Simulation summary

| formula | symmetry | case | method | E_form [eV/atom] | experiment |
|---|---|---|---|---|---|
| BaIr3Sn4 | P4/mmm | - | r²SCAN | -0.4 | - |
| Mg2ZnGa3 | P63/mmc | - | LDA | -0.1 | - |
| NaBi3O4Cl2 | Amm2 | - | r²SCAN | -1.5 | - |
| barium germanide Ba2Ge | P-62m | - | r²SCAN+rVV10 | -0.6 | - |
| γ-lithium iodate | - | - | PBE | -0.9 | LiIO3 (P63): formation enthalpy = -122.35 kcal/mol (298 K) |
| CuI2O2Rb4 | Fmmm | - | r²SCAN+rVV10 | -1.4 | - |
| LiCuMnF6 | P42nm | - | r²SCAN | -2.6 | - |
| half-Heusler IrSnTi | - | non-spin-polarized | r²SCAN | -0.7 | - |
| strontium hydroxide bromide (Sr(OH)Br) | P213 | - | r²SCAN+rVV10 | -2.2 | - |
| lanthanum platinum antimonide La2Pt2Sb | Immm | - | r²SCAN | -1.2 | - |
| LiCrTcO4 | Imm2 | - | r²SCAN+U | -2.1 | - |
| LaVF6 | R-3 | - | r²SCAN+rVV10 | -3.9 | - |
| WNF3 | Cmc21 | no spin | r²SCAN+U+rVV10 | -2.1 | - |
| NaLaCr2O8 | I-4 | - | r²SCAN | -2.4 | - |
| S2SeY2 | Immm | - | r²SCAN | -2.3 | - |
| rhenium nickel phosphide Re2NiP | I-4 | - | r²SCAN | -0.2 | - |
| hafnium tungsten carbide HfWC2 | R-3m | - | PBE | -0.4 | - |
| intermetallic TiVMo | Pnma | - | r²SCAN | 0.0 | - |
| intermetallic Hf3WCo2 | P4/mmm | - | r²SCAN | -0.2 | - |
| Ti2MnPtSb2 | R3m | - | r²SCAN | -0.6 | - |
| uranyl chloride (UO2Cl2) | I4/mmm | - | r²SCAN+rVV10 | -2.6 | UO2Cl2 (Pnma): formation enthalpy = -1243.9 kJ/mol (298.15 K) |
| BePO3F | P1 | - | r²SCAN | -2.7 | - |
| CCl2N2S2 | P21/m | - | r²SCAN+D4 | 0.1 | - |
| BC2NiY2 | P4/nmm | - | r²SCAN | -0.4 | - |
| neodymium iridium germanide NdIrGe | Pnma | - | PBE | -0.8 | - |
| calcium gold germanide CaAuGe | P-6m2 | - | r²SCAN | -0.8 | - |
| PtSSi | P21 | - | r²SCAN | -0.8 | - |
| iridium gallium germanide IrGaGe | P4/nmm | non-spin-polarized | r²SCAN | -0.2 | - |
| lanthanum rhodium germanide LaRh6Ge4 | P-6m2 | - | r²SCAN | -0.8 | - |
| lanthanum platinum silicide LaPt2Si2 | P4/nmm | - | r²SCAN | -1.2 | - |
| intermetallic YCo2NiZn2 | P6/mmm | - | r²SCAN | -0.2 | - |
| gillespite-type CrO10Si4Sr | - | - | r²SCAN+U | -3.0 | - |